Calculated properties

crystal	symmetry	theory	volume per atom [Å³ per atom]
monoclinic Na3HfV2Se6	#12	r2SCAN meta-GGA	21.7
tetragonal V4Co5	#139	r2SCAN meta-GGA	11.6
orthorhombic ZnNiPdO4	#74	r2SCAN+U	10.8
orthorhombic GaMo3S6	#44	r2SCAN meta-GGA	18.1
triclinic C14H26Cu2N4O10	#2	r2SCAN+rVV10	8.8
monoclinic NaHoCl4	#13	r2SCAN+rVV10	26.4
Li2PuAsN	I4/mcm	r2SCAN meta-GGA	15.6
tetragonal Y11Al2Ge8	#139	r2SCAN meta-GGA	23.6